{"compound": "MgPtSc", "space_group": "No. 63", "system": "(001) biaxial strain, ε = -3%", "method": "DFT-r2SCAN", "remark": "without LO-TO splitting", "top zone-centre optical mode [cm-1]": 366}
{"compound": "niobium dioxyfluoride", "space_group": "No. 9", "method": "DFT (LDA)", "remark": "without LO-TO splitting", "top zone-centre optical mode [cm-1]": 985}